rVV10 run on ZrSn2S2Se4 (Cm), 2D sheet, 1L (remark: doubtful) finished: electron affinity (EA) = 5.83 eV
optPBE-vdW run on SnGeSi4 (I-4m2), (100) surface, 8.0 Å film, hydrogen-capped finished: electron affinity (EA) = 3.67 eV
HSE06+D3 run on HfZr2TiS8 (P2), sheet, 1 layer finished: electron affinity (EA) = 5.27 eV
SCAN+rVV10 run on BaCuBSe3(001) surface (C2/m), 21.2 Å thin film finished: electron affinity (EA) = 3.29 eV
DFT (LDA) run on SnInS2Br (P21/m), 2D sheet, 1L finished: electron affinity (EA) = 4.78 eV
DFT-r2SCAN run on Si7C(100) surface (I-42m), 12.9 Å thin film finished: electron affinity (EA) = 4.74 eV
DFT-HSE06 run on BaHfSe3 (Cmcm), (001) surface, 7.8 Å film finished: electron affinity (EA) = 3.04 eV
DFT-HSE06 run on BeGeN2, (110) slab, ca. 7 Å thick, in the ordered crystal's own setting, outermost Be sites occupied by Mg finished: electron affinity (EA) = 2.57 eV
DFT-HSE06 run on SrIrGaO6(11-20) surface (P312), 5.1 Å thin film (remark: doubtful: this k-mesh is coarse for a metal) finished: electron affinity (EA) = 5.01 eV
MS-B86bl run on PdSnSe4, neutral Se on the Sn site in a sheet, 36 atoms per supercell finished: electron affinity (EA) = 4.85 eV
HSE06@PBE run on cubic boron arsenide(110) surface (F-43m), 16.9 Å thin film finished: electron affinity (EA) = 4.36 eV
DFT-PBEsol run on Cd3Zn2S2Te3 (Imm2), (100) surface, 4.3 Å film finished: electron affinity (EA) = 3.79 eV
GAM run on CsKO (C2/m), (001) surface, 6.8 Å film finished: electron affinity (EA) = 1.72 eV
MS2 run on NiAs-type magnesium selenide(10-10) surface (P63/mmc), 10.0 Å thin film finished: electron affinity (EA) = 3.62 eV
DFT-HSE06 run on Ti2Te3(010) surface (C2/m), 3.7 Å thin film finished: electron affinity (EA) = 4.34 eV
DFT-PBEsol run on Sc2CS (P63/mmc), (11-20) surface, 6.8 Å film finished: electron affinity (EA) = 3.20 eV